Calculations on a free-standing (011) film of 5 cation layers cut from polar orthorhombic (Pmn21) HfO2 (indexed on a 3.4 × 5.1 × 3.8 Å cell, with 1 × (OH⁻ added on the positive face and H⁺ added on the negative face) per 43 Å² cell, faces named by its polarization as cut) with LDA on r2SCAN+rVV10 geometries (remark: not checked against measurements) yield an energy of the crystal that it was cut from relative to the bulk monoclinic (P21/c) phase of 101.0 meV per cation.

Calculations on a free-standing (101) film of 8 cation layers cut from polar orthorhombic (Pca21) ZrO2 (polar axis c, in-plane lattice relaxed, with areas as cut, bare, faces named by its polarization as cut) with PBEsol on r2SCAN+rVV10 geometries (remark: not checked against measurements) yield an energy of the crystal that it was cut from relative to the bulk monoclinic (P21/c) phase of 52.3 meV per cation.

With LDA on r2SCAN+rVV10 geometries, we obtain for a substrate-free Hf₀.₅Zr₀.₅O₂ film 6 cation layers thick, cut parallel to the (110) plane of the tetragonal P42/nmc crystal (Miller indices referred to a 3.6 × 3.6 × 5.2 Å cell, alternating Hf and Zr planes, clean surface) (remark: not checked against measurements) an energy of the crystal that it was cut from relative to the bulk monoclinic (P21/c) phase of 84.7 meV per cation.